Computed values

At the transition-state theory with Eckart tunneling on r2SCAN-D4//ωB97X-D3(BJ) level, the gas-phase reaction between AlH(CH3)2 and CF3 yielding Al(CH3)2 and CHF3 by abstraction shows a log10 of the rate constant in cm³ molecule⁻¹ s⁻¹ (100 °C, high-pressure limit) of -13.2, a log10 of the rate constant in cm³ molecule⁻¹ s⁻¹ (200 °C, high-pressure limit) of -13.4, a log10 of the rate constant in cm³ molecule⁻¹ s⁻¹ (300 °C, high-pressure limit) of -13.5 and a log10 of the rate constant in cm³ molecule⁻¹ s⁻¹ (400 °C, high-pressure limit) of -13.5. According to transition-state theory with Eckart tunneling on ωB97M-V//ωB97X-D3(BJ), the gas-phase conversion of NbClF4 to NbCl2F3 via protonolysis by HCl with release of HF (remark: this method missed its lab check on rates) has a log10 of the rate constant in cm³ molecule⁻¹ s⁻¹ (100 °C, high-pressure limit) of -17.9, a log10 of the rate constant in cm³ molecule⁻¹ s⁻¹ (200 °C, high-pressure limit) of -16.9, a log10 of the rate constant in cm³ molecule⁻¹ s⁻¹ (300 °C, high-pressure limit) of -16.3 and a log10 of the rate constant in cm³ molecule⁻¹ s⁻¹ (400 °C, high-pressure limit) of -15.8. According to transition-state theory with Eckart tunneling on r2SCAN-D4//ωB97X-D3(BJ), the gas-phase protolysis Pt(CH3)3Cp + HCOOH → Pt(HCOO)(CH3)3 + CpH (remark: the same calculation in ωB97M-V missed its lab check on rates; part of the path wasn't followed, so the barrier may be higher) has a log10 of the rate constant in cm³ molecule⁻¹ s⁻¹ (100 °C, high-pressure limit) of -20.9, a log10 of the rate constant in cm³ molecule⁻¹ s⁻¹ (200 °C, high-pressure limit) of -19.7, a log10 of the rate constant in cm³ molecule⁻¹ s⁻¹ (300 °C, high-pressure limit) of -18.9 and a log10 of the rate constant in cm³ molecule⁻¹ s⁻¹ (400 °C, high-pressure limit) of -18.3. At the transition-state theory with Eckart tunneling on PW6B95-D3(BJ)//ωB97X-D3(BJ) (ωB97X-V for some structures) level, the gas-phase oxidative addition Ru(PhEt) + H2S → RuH(PhEt)(SH) (PhEt: ethylbenzene) (remark: the same calculation in ωB97M-V missed its lab check on rates; in ωB97M-V at 300 °C it's limited by collisions, so only an upper bound; needs a change of spin, so may be far slower; overstated, as the saddle lies below the reactants; may be far slower at low pressure) shows a log10 of the rate constant in cm³ molecule⁻¹ s⁻¹ (100 °C, triplet path, high-pressure limit) of -9.4, a log10 of the rate constant in cm³ molecule⁻¹ s⁻¹ (200 °C, triplet path, high-pressure limit) of -9.3, a log10 of the rate constant in cm³ molecule⁻¹ s⁻¹ (300 °C, triplet path, high-pressure limit) of -9.3 and a log10 of the rate constant in cm³ molecule⁻¹ s⁻¹ (400 °C, triplet path, high-pressure limit) of -9.3.